crystal; space group; case; theory; result
YAgOSe; #160; P = 8 GPa; DFT (PBEsol); "lattice parameter a 3.765 Å; cell parameter along the c axis 16.21 Å; density 7.302 g/cm3; average nearest-neighbor distance 2.403 Å; minimum first-shell distance around Y 2.250 Å; longest Y bond length in the first coordination shell 2.250 Å"
CdSnO₂; #6; -; HSE06@PBE; theoretical minimum vertical band gap 2.584 eV
Be₄I₅Br₃; #1; -; r²SCAN+D3(BJ); hole effective mass m_h* harmonically averaged over directions 2.925 m_0
Au₄V₂O₇; #164; -; DFT (PBE); mean atomic volume 14.4 Å^3/atom
Pt₂Pd₃RuSi₃; #6; -; DFT (r2SCAN); mean density of states in a window of roughly ±0.2 eV centred on E_F 0.386 states/eV per atom
CuInSSe; #25; uniaxial strain ∥ [100]: -2.25%; DFT (PBEsol); "longest Se bond length in the first coordination shell 2.587 Å; average lateral strain 0.768 %"
Hf₂ZrMoN₄; #156; -; DFT (PBEsol); mean density of states in a window of roughly ±0.2 eV centred on E_F 0.404 states/eV per atom
Rh6PbGe; P-6m2; +1.2% biaxial strain in the (0001) plane; SevenNet-0 (machine-learned potential); "elastic strain energy 2.707 meV per atom; average of the two in-plane principal stresses (tension taken as positive) 2.296 GPa"